Simulation summary

rVV10 gives a (111) slab of W (22.8 Å film) a vacuum work function of 4.48 eV. Measurements on it find a work function of 4.3 eV (single crystal, (111) face, thermionic emission).

PW91 gives the (010) surface of IrPd3 (P21/m) (5.8 Å film) a vacuum work function of 5.20 eV.

DFT-PBEsol predicts that a (110) slab of Mn2ZnAl (P4/mmm) (7.7 Å film) has a vacuum work function of 4.44 eV.

DFT-PBEsol gives a slab model of the (110) surface of TaB (about 11 Å thick, with Hf for the outermost Ta) a vacuum work function of 3.79 eV.

DFT-PBEsol predicts that the (110) surface of YScN2 (P4/mmm) (9.4 Å film) has a vacuum work function of 3.17 eV.

DFT (LDA) gives the (100) surface of SrAuSi3 (I4mm) (6.6 Å film) a vacuum work function of 3.92 eV.

DFT-PBE predicts that the (100) surface of YNi2B2C (I4/mmm) (5.3 Å film) has a vacuum work function of 4.07 eV.

DFT-PBEsol gives a (110) slab of LiBeIrCu (F-43m) (3.9 Å film) a vacuum work function of 3.86 eV.